Computed values

We ran SevenNet-l3i5 (machine-learned potential) on Bi2PbSnO6 in R-3 and found that its softest optical mode frequency at q = 0 (negative if unstable) is 56.60 cm-1. We ran PBEsol on In$_{2}$AlP$_{2}$As in No. 8 (-1% uniaxial strain along [010]) and found that its softest optical mode frequency at q = 0 (negative if unstable) is 58.46 cm-1. When α-MgCl$_{2}$ in No. 166 is calculated with PBE+D3(BJ), the softest optical mode frequency at q = 0 (negative if unstable) is 156.9 cm-1, the average electronic part of the relative permittivity is 2.871, the n$_{∞}$ (orientational average) is 1.694 and the double refraction (n$_{e}$ − n$_{o}$) is -0.075. In the lab, it shows a refractive index of 1.59 (298 K). We ran GFN1-xTB (tight binding) on 2H-WSe$_{2}$ (at 3 GPa) and found that its softest optical mode frequency at q = 0 (negative if unstable) is 31.72 cm-1. When Hg$_{3}$S$_{2}$Se in No. 156 is calculated with Stillinger-Weber (force field), the softest optical mode frequency at q = 0 (negative if unstable) is 42.11 cm-1. We ran PBEsol on ordered AlAs$_{0.5}$Sb$_{0.5}$ in No. 21 and found that its softest optical mode frequency at q = 0 (negative if unstable) is 66.86 cm-1. When CaLaFe2O6 in Fm-3m is calculated with MACE-MPA-0 (machine-learned potential), the softest optical mode frequency at q = 0 (negative if unstable) is -204.6 cm-1. When ordered In$_{0.5}$Al$_{0.5}$P$_{0.5}$Sb$_{0.5}$ in No. 160 (+2% biaxial strain in the (0001) plane, other dimensions held) is calculated with r2SCAN, the softest optical mode frequency at q = 0 (negative if unstable) is 56.28 cm-1. When Hf$_{5}$CAs$_{4}$ in No. 166 is calculated with MACE-MPA-0 (machine-learned potential), the softest optical mode frequency at q = 0 (negative if unstable) is 49.87 cm-1. We ran PET-MAD-S 1.6 (machine-learned potential) on ZrPtSi in No. 62 and found that its softest optical mode frequency at q = 0 (negative if unstable) is 72.60 cm-1. We ran PBE on ordered Ba$_{0.5}$Sr$_{0.5}$PbO$_{3}$ in No. 123 and found that its softest optical mode frequency at q = 0 (negative if unstable) is -102.1 cm-1. When dhcp Mg in No. 194 is calculated with PBEsol, the softest optical mode frequency at q = 0 (negative if unstable) is 88.45 cm-1. When HfO2 in P42/nmc (-3% biaxial strain in the (110) plane, other dimensions held) is calculated with PBE, the softest optical mode frequency at q = 0 (negative if unstable) is 106.1 cm-1 and the average electronic part of the relative permittivity is 5.089. As measured, unstrained HfO2 (phase not stated) has an electronic permittivity of 4 (from refractive index squared). When TaBSi$_{2}$ in No. 156 is calculated with PBEsol, the softest optical mode frequency at q = 0 (negative if unstable) is 229.8 cm-1. When AgCuAl$_{2}$ in No. 164 is calculated with PBEsol, the softest optical mode frequency at q = 0 (negative if unstable) is 119.3 cm-1. We ran PET-MAD-S 1.6 (machine-learned potential) on NiAs-type TiAs in P63/mmc and found that its softest optical mode frequency at q = 0 (negative if unstable) is 187.8 cm-1.